At the r2SCAN level, Pt₂NiZn [I4/mmm] (spin-restricted) shows a volume of 13.6 Å³ per atom.